DFT results

At the HSE06 level, N on O's site in wurtzite ZnO (P63mc) (charge +1, spin 1, about C1 symmetry, nucleus: Zn with 3 O at 1.93 to 1.96 Å and 1 N at 2.01 Å, 2.01 Å from the atom with the most spin, mean of 2 alike) (remark: this charge is never the stable one; the sign means little, as η is near 1) shows a ⁶⁷Zn electric quadrupole coupling e²qQ/h of 11.1 MHz and an EFG asymmetry parameter η of 0.92.